{"compound": "Ti3Mg5", "space_group": "#47", "system": "in the Ti3In5 lattice", "method": "r²SCAN", "lowest ω_opt(Γ) (< 0 if imaginary) [cm⁻¹]": 147.8}
{"compound": "Pt3STe4Se", "space_group": "R3", "method": "rVV10", "atomic volume [Å³/atom]": 24.5}
{"compound": "titania-II", "method": "r²SCAN", "static ε_r": 64.6, "experimental value": "TiO2 (tetragonal): static permittivity 100 (at 1 MHz)"}
{"compound": "ordered Rb0.5K0.5SbS2", "space_group": "#5", "system": "+1.6% equibiaxial strain in (001), other strain components zero", "method": "r2SCAN+SOC", "strain energy per atom [meV per atom]": 1.684, "mean in-plane stress (negative in compression) [GPa]": 0.510}
{"compound": "RuRh3", "space_group": "#139", "method": "PET-MAD-S 1.6 (machine-learned potential)", "atomic volume [Å³/atom]": 13.6}
{"compound": "scandium sesquisulfide (Sc2S3)", "space_group": "#12", "method": "r²SCAN", "lowest ω_opt(Γ) (< 0 if imaginary) [cm⁻¹]": 128.6}
{"compound": "ordered Cs0.2K0.4Rb0.4F", "space_group": "#12", "method": "r2SCAN50+SOC", "remark": "doubtful: it includes the strain energy of another functional's geometry", "ΔE_mix vs. C2/m CsRb4F5 and C2/m CsK4F5 [meV per atom]": 2.977}
{"compound": "Ga2AlNAs2", "space_group": "I-4m2", "method": "GGA-PBEsol", "elastic constant C44 [GPa]": 54.79, "VRH Poisson's ratio": 0.281, "Vickers hardness (empirical model) [GPa]": 7.001, "isotropic aggregate V_P [km s⁻¹]": 5.539, "v_t (polycrystal) [km s⁻¹]": 3.055, "Debye temperature from elastic wave velocities [K]": 383.9}